Computed values

## Sr4Pt4GeP3 (space group R3, #146)
r2SCAN results
ρ(300 K) for 8 nm × 8 nm wire from r2SCAN: 247.0 uOhm cm